{"compound": "Mg2MnHf3Ir6", "space_group": "Immm", "method": "r2SCAN+rVV10", "density of states within about 0.4 eV of the Fermi energy [states/eV per atom]": 0.221, "spin polarisation near the Fermi level [%]": 27.95, "maximum site-projected spin moment [μB]": 4.169}